First-principles data

crystal & case & functional & remark & IP (bulk VBM, average of both sides) [eV] \\
\hline
t-HfO₂ (110) slab in vacuum (P42/nmc, 6 cation layers) & orientation given for a 3.6 × 3.6 × 5.2 Å bulk cell, excess oxygen bound as peroxide, 2 O per 26 Å² cell on each surface & r2SCAN+rVV10 & the same calculation in HSE06 missed its lab check; the k-mesh can miss a band edge & 8.49 \\
a free-standing (110) film of 6 cation layers cut from tetragonal (P42/nmc) ZrO2 & indexed on a 3.6 × 3.6 × 5.2 Å cell, with 4 H2O taken up on each face per 26 Å² cell & HSE06 on r2SCAN+rVV10 geometries & this method missed its lab check; some molecules are loosely bound and turn easily; sensitive to the arrangement of H; the k-mesh can miss a band edge & 7.46 \\
a free-standing (101) film of 2 cation layers cut from tetragonal (P42/nmc) Hf0.5Zr0.5O2 & indexed on a 3.6 × 3.6 × 5.2 Å cell, Hf and Zr in alternate planes, with 4 H2O taken up on each face per 45 Å² cell & HSE06 on r2SCAN+rVV10 geometries & this method missed its lab check; sensitive to the arrangement of H; the k-mesh can miss a band edge & 6.67 \\